Task: estimate the r2SCAN result for the (10-11) surface of α-GaPO4 (P3121) (ending in half a plane of Ga over GaO, from the bulk band edges).
Answer: ionization energy 9.15 eV

Task: estimate the r2SCAN result for the (110) surface of Ag3PdF7 (Cm) (ending in F over Ag, from the bulk band edges).
Answer: ionization energy 7.56 eV

Q: What does r2SCAN+rVV10 give for a tetragonal Cd4 Mg1 Te5(001) slab (I4̄m2, No. 119) (terminated by half a layer of Cd over Te, Cd, Te, Cd, Te and Mg, from the bulk band edges)?
A: The ionization energy is 5.41 eV.

Q: What does HSE06 give for a β-CdP₂(101) slab (terminated by Cd (out of CdP) over P (out of CdP) and P, from the bulk band edges)?
A: The ionization energy is 5.32 eV.